Computed values

## low quartz (SiO₂), Si interstitial, charge +1, spin 1/2, about C1 symmetry, nucleus: O with 2 Si at 1.59 to 1.60 Å, 3.29 Å from the atom with the most spin
hybrid DFT (HSE06) results
remark: the state is in doubt
p-orbital spin population in the atom's PAW sphere: 0.019 electrons

## S at the Σ19 (116)[1-10] symmetric tilt grain boundary in bcc Mo, most stable site, one solute atom per 0.61 nm²
DFT (r2SCAN) results
smallest S-Mo spacing around the S solute: 2.40 Å
atoms-in-molecules (AIM) charge of the S solute atom: -1.15 e
Voronoi volume of the S solute: 15.0 Å³

## La₂Ir₃Ge₅ (Ibam, #72), r2SCAN-optimized geometry with lattice parameters c < a < b
PBEsol + Boltzmann transport with a constant relaxation time results
remark: the same calculation in r2SCAN missed its lab check on Hall coefficients for a constant mean free path
low-field ordinary Hall constant at 295 K for a field applied along the a direction (positive if hole-like): 4.53 ×10⁻¹⁰ m³/C
initial slope dρ_H/dB of the ordinary Hall resistivity for B ∥ b at 295 K (negative if electron-like): 1.42 ×10⁻¹⁰ m³/C
normal Hall coefficient at 295 K in a weak magnetic field parallel to c (negative for n-type conduction): 14.6 ×10⁻¹⁰ m³/C
ordinary Hall coefficient R0 in the weak-field limit at 295 K, averaged over directions (negative for electron-like carriers): 6.84 ×10⁻¹⁰ m³/C

## gas-phase dissociative ionization e⁻ + (CH2SiCl2)2 → C2H4Cl3Si2⁺ (SMILES Cl[Si]1C[Si](Cl)(Cl)C1) (rearranged) + Cl + 2 e⁻, parent molecule: 1,1,3,3-tetrachloro-1,3-disilacyclobutane
r2SCAN-D4//ωB97X-D3(BJ) results
remark: not checked against measurements
thermochemical threshold Eth(0 K): 11.91 eV

## product complex of the gas-phase reaction Hf(N(CH3)2)3Cp + cyclo[NHSiH2NHSiH2] → Hf(cyclo[NSiH2NHSiH2])(N(CH3)2)2Cp + HN(CH3)2, singlet; second reactant: a molecular model of a silazane ring of two Si; surface modeled: silicon nitride
ωB97M-V//ωB97X-D3(BJ) results
remark: not checked against measurements; a structure keeps a stray imaginary mode
ΔH(298 K) relative to separated reactants: -84.2 kJ mol⁻¹

## β-Si₃N₄(101̄0) functionalized with NH₂ at 4.5/nm² and NH at 4.5/nm², band of the rock of NH2 bonded to Si (6 modes per cell), 1.3 nm² per periodic cell
r2SCAN+rVV10 results
remark: not checked against measurements
infrared intensity I⊥ (per cell, field perpendicular to the surface plane): 2.9 km/mol

## ZnEt2 adsorbed on hydroxylated anatase TiO2(001), with 4.7 terminal OH per nm², coverage 0.78 × 10¹⁴ cm⁻², molecular state
RPBE-D3//r2SCAN+rVV10 results
remark: not checked against measurements; the real surface's reconstruction is left out
ΔE_ads (negative means binding): -0.65 eV

## neutral loss of OH on electron ionization of gaseous Ir(OH)₂ (products: Ir(OH)⁺ + OH + 2 e⁻)
ωB97M-V//ωB97X-D3(BJ) results
remark: not checked against measurements; a ground state's spin is unsure; spin-contaminated
thermochemical threshold Eth(0 K): 12.62 eV

## reaction dmap* + H2O* → Hdmap* + OH* on Ni(111), Hdmap: 1-dimethylamino-2-propanol, dmap: 1-dimethylamino-2-propoxide
harmonic transition-state theory on optB88-vdW//rev-vdW-DF2 results
remark: the same calculation in rev-vdW-DF2 missed its lab check on barriers
log10 of the forward reaction rate per site in s⁻¹ at unit coverages and 200 °C: 7.2
log10 of the forward reaction rate per site in s⁻¹ at unit coverages and 300 °C: 7.9
log10 of the forward reaction rate per site in s⁻¹ at unit coverages and 400 °C: 8.4
common logarithm of the rate constant of the back reaction in s⁻¹ per site, at 300 °C and unit coverages: 11.4

## metathesis reaction PtCl₂(CO)₂ + Si₂H₆ → PtHCl(CO)₂ + SiH₃SiH₂Cl in the gas phase
ωB97M-V//ωB97X-D3(BJ) results
remark: not checked against measurements
ΔHr(T = 298 K): -67.6 kJ mol⁻¹
ΔG of reaction at 100 °C and 1 bar: -78.5 kJ mol⁻¹
ΔG of reaction at 200 °C and 1 bar: -81.3 kJ mol⁻¹
ΔG of reaction at 300 °C and 1 bar: -84.0 kJ mol⁻¹
ΔG of reaction at 400 °C and 1 bar: -86.7 kJ mol⁻¹

## gas-phase ion-pair formation e⁻ + AlMe2(SiCl3) → AlMe(SiCl3)⁺ + CH3⁻ + e⁻
r2SCAN-D4//ωB97X-D3(BJ) results
remark: not checked against measurements
thermochemical threshold Eth(0 K): 10.08 eV

## first intermediate in the aqueous cleavage of the Si-Si bond of Si(SiH3)(NH2)(OH)-SiH3 (a cluster model of silicon with nitrogen) by OH⁻, 3 further explicit waters, etchant at 1 mol/L, associative path; at this point: adduct
B3LYP-D4/C-PCM results
length of the Si–Si bond to the leaving group: 2.492 Å

## the gas-phase dissociative ionization e⁻ + WO2F2 → WOF2 + O⁺ + 2 e⁻
CCSD(T)//ωB97X-D3(BJ) results
remark: not checked against measurements
thermochemical threshold Eth(0 K): 20.53 eV

## In–Ba pair (neutral atoms, isolated), pair energy minus the sum of the isolated-atom energies, lowest state found
scalar-relativistic PBE0 results
remark: not checked against measurements
pair interaction energy at an interatomic distance of 0.35 Å: 9804.2 eV
pair interaction energy at an interatomic distance of 0.4 Å: 6859.8 eV
pair interaction energy at an interatomic distance of 0.45 Å: 4933.3 eV
pair interaction energy at an interatomic distance of 0.5 Å: 3635.2 eV
pair interaction energy at an interatomic distance of 0.6 Å: 2025.6 eV
pair interaction energy at an interatomic distance of 0.7 Å: 1196.7 eV

## loss of one H atom from adsorbed Ru(OH) to the surface, forming RuO* and H*, on Al-terminated RuAl(100)
rev-vdW-DF2 results
O–H distance in the transition state, breaking bond: 1.36 Å
absolute value of the transition-state imaginary frequency, frozen slab: 1369 cm-1
Bader charge on the adsorbate in the transition state (net): -2.36 e
zero-point energy correction to the forward activation energy: -0.13 eV

## Ga₂O₃ in the amorphous phase, O atom (bonded to 3 Ga; 3.56 Å from the defect) at interstitial H (charge +1; as a hydroxyl; nearest metals Ga at 2.3 Å, Ga at 2.3 Å, Ga at 2.8 Å, Ga at 2.8 Å and Ga at 3.2 Å)
HSE06 on r2SCAN geometries results
remark: such values missed their lab check; a learned potential made the glass
electric quadrupole coupling constant C_Q of the O-17 nucleus: 5.41 MHz

## hydroxyl-terminated wurtzite-type ZnO(101̄0) with 3.0 terminal and 3.0 bridged OH per nm² plus 3.0 coadsorbed H₂O per nm², band of the torsion of OH bonded to Zn (4 modes per cell), 1.3 nm² per periodic cell
DFT (PBEsol) results
remark: not checked against measurements
infrared intensity I⊥ (per cell, field perpendicular to the surface plane): 0.4 km/mol

## SiClCH₃ dissociation into CH₃ and SiCl on the Si-terminated (011) surface of MnP-type RhSi (lattice axes b < a < c)
rev-vdW-DF2 results
C–Si distance in the transition state, breaking bond: 2.22 Å
absolute value of the transition-state imaginary frequency, frozen slab: 237 cm-1
Bader charge on the adsorbate in the transition state (net): 0.16 e
zero-point energy correction to the forward activation energy: -0.05 eV

## gas-phase dissociative ionization e⁻ + nPrOH → CH3CH2CH2O⁺ (rearranged) + H + 2 e⁻, parent molecule: 1-propanol
B2GP-PLYP-D3(BJ)//ωB97X-D3(BJ) results
remark: this method's mean absolute error is over its lab check's limit
thermochemical threshold Eth(0 K): 10.43 eV

## reaction of the silicon oxynitride model cluster Si(NHSiH₃)(OSiH₃)(OH)-OSiH₃ with HF in water to break the Si–O bond, associative pathway, 3 additional explicit waters, etchant concentration 1 mol/L
LC-ωPBE-D3(BJ)/SMD//B3LYP-D4 results
remark: this method missed its lab check; the change with temperature is unreliable
log10 k (Eyring, per bond, k in s⁻¹, 80 °C, 1 M etchant): 2.8

## Ti₂N (P4₂/mnm, #136), Al incorporated on the N sublattice
optB86b-vdW on r2SCAN geometries results
remark: not checked against measurements
heat of solution of aluminum (references: bulk Al, N₂): 7.74 eV

## *SiH₃F → *SiH₃ + *F over Ru(0001)
harmonic transition-state theory on rev-vdW-DF2 results
remark: this method missed its lab check on barriers; it probably has a faster way to split; only an estimate, as no saddle converged; a reactant or product has no intact minimum
common logarithm of the rate constant of the back reaction in s⁻¹ per site, at 300 °C and unit coverages: 8.1

## InGaZnO₄ in the amorphous phase, O atom (bonded to 1 In and 2 Zn; 3.26 Å from the defect) at an O vacancy (charge 0; the missing O was bonded to 1 In and 3 Zn; nearest metals Zn at 1.6 Å, Zn at 1.8 Å, In at 1.9 Å, Zn at 2.5 Å and Ga at 3.3 Å)
LAK on r2SCAN geometries results
remark: such values missed their lab check; a learned potential made the glass
electric quadrupole coupling constant C_Q of the O-17 nucleus: 4.89 MHz

## reaction BCl₃(NH₃)(g) + e⁻ → BCl₂(NH₃)⁻(g, weakly bound fragment complex) + Cl(g)
B2GP-PLYP-D3(BJ)//ωB97X-D3(BJ) results
remark: not checked against measurements
thermochemical threshold Eth(0 K): 4.53 eV